Task: estimate the harmonic transition-state theory on RPBE//rev-vdW-DF2 result for chlorine loss from adsorbed Si₂Cl₆ (Si₂Cl₆* → SiCl₂SiCl₃* + Cl*) on the Si-terminated C54-TiSi₂(111) slab carrying 1.7 preadsorbed C₆H₆/nm² (1.82 nm² cell) (remark: may be too fast, as any rise to the separated fragments isn't counted).
Answer: log10 of the reaction probability per collision from the gas (300 °C, if the layer doesn't block it) -16.2

Q: What does harmonic transition-state theory on RPBE//rev-vdW-DF2 give for Rh(hfac)(CO)₂(ads) → Rh(hfac)(CO)(ads) + CO(ads) on Rh(111) bearing 10.2 Si atoms per square nanometre (1.57 nm² cell, hfac: hexafluoroacetylacetonate) (remark: the barrier may be too high, as the path starts above the reactants' lowest state; may be too fast, as any rise to the separated fragments isn't counted)?
A: The log10 of the reaction probability per collision from the gas (300 °C) is -1.6.

Task: estimate the harmonic transition-state theory on RPBE//rev-vdW-DF2 result for the reaction Mo(C6H6)2* → Mo(cyclo[CCHCHCHCHCH])(C6H6)* + H* on Si-terminated tetragonal MoSi2(112) precovered with 4.8 CH3 per nm² (1.65 nm² cell) (remark: the barrier may be too high, as the path starts above the reactants' lowest state; the barrier may be too low, as DFT didn't follow the whole path; DFT didn't follow the whole path; may be too fast, as any rise to the separated fragments isn't counted).
Answer: log10 of the reaction probability per collision from the gas (300 °C, if the layer doesn't block it) -28.0

Q: What does harmonic transition-state theory on r2SCAN+rVV10//rev-vdW-DF2 give for the reaction Mo(PhMe)2* → Mo(cyclo[C(CH2)CHCHCHCHCH])(PhMe)* + H* on Mo(110) precovered with 1.1 PhMe per nm² (1.75 nm² cell) (remark: the same calculation in rev-vdW-DF2 missed its lab check on clean surfaces' barriers; the barrier may be far too high, as the path may not begin at the reactant's lowest pose; any barrier to entering the layer is left out; may be too fast, as any rise to the separated fragments isn't counted)?
A: The log10 of the reaction probability per collision from the gas (300 °C, if the layer doesn't block it) is 0.0.

Task: estimate the harmonic transition-state theory on r2SCAN+rVV10//rev-vdW-DF2 result for Al(CH₃)₂Cl* → Al(CH₃)₂* + Cl* on a NiAl(110) slab (Al/Ni-terminated) with a preadsorbed EtCp coverage of 3.0 nm⁻² (1.64 nm² cell) (remark: the same calculation in rev-vdW-DF2 missed its lab check on clean surfaces' barriers; getting through the layer probably has a higher barrier; may be too fast, as any rise to the separated fragments isn't counted).
Answer: log10 of the reaction probability per collision from the gas (300 °C, if the layer doesn't block it) -7.1

Q: What does harmonic transition-state theory on rev-vdW-DF2 give for the reaction Co(iPr-dad)2* → Co(iPr-dad)* + iPr-dad* on Co/Si-terminated CoSi(100) precovered with 0.6 iPr-dad per nm² (1.56 nm² cell, iPr-dad: 1,4-diisopropyl-1,4-diazabutadiene) (remark: this method missed its lab check on clean surfaces' barriers; close to its periodic image, so may depend on the cell's size; a lower path may have been missed; any barrier to entering the layer is left out; only an estimate, as no saddle converged; may be too fast, as any rise to the separated fragments isn't counted)?
A: The log10 of the reaction probability per collision from the gas (300 °C, if the layer doesn't block it) is -9.6.

Q: What does harmonic transition-state theory on optB88-vdW//rev-vdW-DF2 give for MoO₂Cl₂(a) → MoOCl₂(a) + O(a) on Si-terminated Mo₃Si(110) predosed to a coverage of 14.8 H atoms/nm² (1.35 nm² cell) (remark: the same calculation in rev-vdW-DF2 missed its lab check on clean surfaces' barriers; the layer rearranges into a higher form than its reference, and a lower one may exist; a lower path, on which other bonds change too, may exist; may be too fast, as any rise to the separated fragments isn't counted)?
A: The log10 of the reaction probability per collision from the gas (300 °C, if the layer doesn't block it) is 0.0.

Q: What does harmonic transition-state theory on RPBE//rev-vdW-DF2 give for the reaction Ir(EtCp)(CO)2* → Ir(CO)2* + (EtCp)* on Ir(111) precovered with 7.4 O per nm² (1.61 nm² cell) (remark: may be too fast, as any rise to the separated fragments isn't counted)?
A: The log10 of the reaction probability per collision from the gas (300 °C, if the layer doesn't block it) is -16.5.